At the PBEsol level, cadmium substituting for zinc in Zn2Si3O8 [C2/m, no. 12] (1 of 6 replaced) shows a substitution energy of 1.56 eV.
At the PBEsol level, boron substituting for silicon (site 1 of 5) in ordered Sn0.1875Si0.3125Ge0.5 [P3m1, no. 156] (1 of 15 replaced) shows a substitution energy of 1.10 eV.
According to HSE06, sodium substituting for silver in chalcopyrite AgAlS2 [I-42d, no. 122] (1 of 10 replaced) has a substitution energy of -1.70 eV.
According to r2SCAN, magnesium substituting for indium in Y3IrPdAgIn3 [P3, no. 143] (1 of 9 replaced) has a substitution energy of 0.57 eV.
At the HSE06 level, silicon substituting for arsenic in LaRhAsO [P4/nmm, no. 129] (1 of 8 replaced) shows a substitution energy of -0.30 eV.
At the PBEsol level, lutetium substituting for yttrium in YRhSb [F-43m, no. 216] (1 of 8 replaced) shows a substitution energy of 0.09 eV.
At the HSE06+D3(BJ) level, antimony substituting for molybdenum in WMoS2Te2 [P21/m, no. 11] (1 of 4 replaced) shows a substitution energy of 3.93 eV.
According to PET-OMat-S (machine-learned potential), nickel substituting for copper (site 3 of 3) in Sr2Cu4AlGe3 [C222, no. 21] (1 of 12 replaced) has a substitution energy of -0.38 eV.
According to r2SCAN, zirconium substituting for magnesium (4-fold site) in Mg2SiO4 [Cmc21, no. 36] (1 of 12 replaced) has a substitution energy of 3.60 eV.
According to PBEsol+D3(BJ), indium substituting for zinc in Hg3ZnSTe3 [R3m, no. 160] (1 of 4 replaced) (remark: doubtful: it includes the strain energy of another functional's geometry) has a substitution energy of 0.48 eV.
At the r2SCAN level, indium substituting for germanium in La2Rh3Ge [R-3m, no. 166] (1 of 4 replaced) shows a substitution energy of 0.72 eV.
According to LDA, yttrium substituting for tantalum in beta-TaNO [P21/c, no. 14] (1 of 8 replaced) (remark: doubtful: it includes the strain energy of another functional's geometry) has a substitution energy of 2.17 eV.
At the PET-MAD-S 1.6 (machine-learned potential) level, germanium substituting for indium (next to 12 Cu, 3 In and 1 Mg) in MgCu8In3 [P3m1, no. 156] (1 of 9 replaced) shows a substitution energy of 0.71 eV.
According to HSE06, antimony substituting for silicon (site 3 of 3) in Nb5Si3 [Fmmm, no. 69] (1 of 12 replaced) has a substitution energy of 2.71 eV.
At the r2SCAN level, silver substituting for copper in K2CuP [Cmcm, no. 63] (1 of 8 replaced) shows a substitution energy of 0.00 eV.
According to PBEsol, barium substituting for rubidium in CsRb2MgBr5 [Immm, no. 71] (1 of 8 replaced) (remark: doubtful) has a substitution energy of 0.45 eV.
At the HSE06 level, In substituting for Ga in Ca2GaAl [Cmcm] (1 in 8) (remark: doubtful: it includes the strain energy of another functional's geometry) shows a substitution energy of 0.14 eV.
According to rMS-RPBEl, copper substituting for cadmium in Cd2GeAs4 [Pnma, no. 62] (1 of 8 replaced) (remark: doubtful: it includes the strain energy of another functional's geometry) has a substitution energy of 0.69 eV.
At the PET-OMAD-S (machine-learned potential) level, gold substituting for platinum in BaPtN [P42/mmc, no. 131] (1 of 8 replaced) shows a substitution energy of 1.08 eV.
According to MACE-MPA-0 (machine-learned potential), indium substituting for aluminum in MoCuAl4 [I4/mmm, no. 139] (1 of 16 replaced) has a substitution energy of 0.63 eV.
At the r²SCAN+D3(BJ) level, selenium substituting for chlorine (2-fold site) in H4CdCN2OCl2 [P-1, no. 2] (1 of 8 replaced) shows a substitution energy of 2.88 eV.
According to vdW-DF-C09, germanium substituting for aluminum (10-fold site) in τ4-FeAl3Si2 [Pbcn, no. 60] (1 of 12 replaced) (remark: doubtful: it includes the strain energy of another functional's geometry) has a substitution energy of 0.67 eV.
According to r²SCAN+rVV10, Sn substituting for Pb (site 3 of 3) in Pb4Hf3TiO12 [Pm] (1 in 8) has a substitution energy of 0.34 eV.
At the OFR2 level, molybdenum substituting for niobium in A15 Nb3Sn [Pm-3n, no. 223] (1 of 24 replaced) (remark: doubtful: it includes the strain energy of another functional's geometry) shows a substitution energy of 0.11 eV.